Computed values

Crystal; System; Functional; Remark; Change in specific resistance relative to the clean grain boundary [fΩ m²]; Sharvin-corrected specific resistance [fΩ m²]; ⟨R⟩, average electron reflection probability [%]; Ballistic Landauer conductance per unit area [×10¹⁵ S/m²]
Cl-decorated Σ9 (114)[1-10] symmetric tilt grain boundary in bcc W; interstitial, 2.35 solute atoms/nm²; PBEsol + Landauer transport; "the same calculation in r2SCAN missed its lab check on pure metals' clean boundaries; may not be converged"; 0.37; 1.60; 60.3; 0.3774